Calculated properties

According to r2SCAN+rVV10, a neutral Se vacancy in TlCuHfSe3 [Cmcm] (Se-rich) has an energy of formation of 2.76 eV. According to r2SCAN+D4, Bi₈Te₃ [R3̄m] has a bulk modulus B0 of 32 GPa. According to r²SCAN, the (001) surface of scheelite-type SrMoO4 [I41/a] has an anion-site hydrogen adsorption energy ΔE_ads of 0.82 eV. According to HSE06, Ga₂S₃ [R3̄m] has a theoretical bandgap energy of 1.04 eV. When Ga2S3 (Cc) is measured, the band gap is 2.8 eV. At the a hydrogen-like model (on r2SCAN's band mass) level, Sb substituting for W (SbW) in Zn₂WO₄ [C2/c] (remark: a hydrogen-like estimate) shows an acceptor level above the VBM of 0.02 eV. At the HSE06 level, eitelite Na₂Mg(CO₃)₂ shows a theoretical minimum direct band gap of 6.68 eV. According to r²SCAN, Co6GeB2 [Immm] has a theoretical bandgap energy of 0.00 eV. According to r²SCAN, Cs₁₂Pb₁₁CrBr₂₄Cl₁₂ [P1̄] has a mean atomic volume of 37.1 Å3/atom. At the r2SCAN+rVV10 level, AgIn5Te8 [P-42m] shows a theoretical density of 5.76 g cm⁻³, a formation energy with respect to competing phases of -4 meV per atom and an atomization energy per atom of 2.98 eV/atom. According to r2SCAN+rVV10, BiNbO₄ [Pbcn] has a total magnetic moment per atom of 0.00 μB/atom. At the r²SCAN level, the (021) AgCuGeSe₃ surface [Cc] shows a γ_surf of 0.33 J/m². At the r²SCAN level, the (101) Ti₂Ni₂Ga surface [P4₂/mnm] (without spin polarization) shows a γ_surf of 1.91 J/m². At the r²SCAN level, Ti3SnO [Pm-3m] shows a shear elastic modulus of 75 GPa and an E-modulus of 189 GPa. At the r²SCAN level, ZnSc₂Se₄ spinel shows a theoretical density of 4.70 g cm⁻³, a formation energy with respect to competing phases of 14 meV per atom and an atomization energy per atom of 4.44 eV/atom. At the r²SCAN level, the (101̄) Sr₂Cu₂ThS₅ surface [C2/m] shows a γ_surf of 0.38 J/m². At the r²SCAN level, the (314) Sr₄Hg₃Sb surface [I4/mmm] shows a γ_surf of 0.60 J/m². At the r2SCANh level, NaNbN2 [R-3m] shows a theoretical bandgap energy of 1.92 eV. At the r²SCAN level, LuGa₇(BF₄)₈ [I4̄2m] shows a total magnetic moment per atom of 0.00 μB/atom. At the r²SCAN level, YSc₂N₃ [C2/m] shows a theoretical density of 4.90 g cm⁻³, a formation energy with respect to competing phases of 57 meV per atom and an atomization energy per atom of 6.47 eV/atom. At the RPBE level, the (001) Ni₄Sn₃Si surface [P2₁/m] shows an energy of hydrogen adsorption with the revised Perdew–Burke–Ernzerhof (RPBE) functional of 0.03 eV, an energy of adsorption of OH (GGA-RPBE) of 0.15 eV and a difference in adsorption energy (H minus OH) calculated with the RPBE functional of -0.12 eV. According to r²SCAN, Sr₇CoTi₆Ir₂O₂₄ [Cm] has a theoretical density of 6.00 g cm⁻³, a formation energy with respect to competing phases of 59 meV per atom, an atomization energy per atom of 6.10 eV/atom and a density of states at the Fermi energy of 0.13 per eV per atom. At the the study of a defect (r2SCAN+rVV10, against HSE06's band edges) level, interstitial P in Sb16Se21S3 [P-1] shows a defect formation energy for a midgap Fermi level, minimized over the allowed atomic chemical potentials of 1.27 eV and an interstitial formation energy at mid-gap (elemental reference) of 1.27 eV. According to r2SCAN, against HSE06's band edges, interstitial Li in CdBe2Se3 [Fdd2] has a donor level below the CBM of 0.27 eV, an acceptor level above the VBM of 3.06 eV and a trap depth of the deepest defect level, relative to the nearest band edge of 0.27 eV. According to r²SCAN, Ra₈ZrTi₇O₂₄ [I4mm] has a total magnetic moment per atom of 0.00 μB/atom.